DFT results

cyclo[CH2CH2CH2CH2CH2] adsorbed on Al/Cu-terminated θ-CuAl2(101) | detailed balance with unit sticking on rev-vdW-DF2 (remark: this method missed its lab check on binding energies) | log10 of the desorption rate constant in s⁻¹ (200 °C): 11.9 | log10 of the desorption rate constant in s⁻¹ (300 °C): 12.5 | log10 of the desorption rate constant in s⁻¹ (400 °C): 12.8
Ti(N(CH3)2)2Cl2 adsorbed on Si-terminated C49-TiSi2(021) (axes a < c < b) | detailed balance with unit sticking on r²SCAN+rVV10//rev-vdW-DF2 (remark: the same calculation in rev-vdW-DF2 missed its lab check on binding energies; some starts fell apart, so it may be short-lived) | log10 of the desorption rate constant in s⁻¹ (200 °C): 1.8 | log10 of the desorption rate constant in s⁻¹ (300 °C): 5.1 | log10 of the desorption rate constant in s⁻¹ (400 °C): 7.4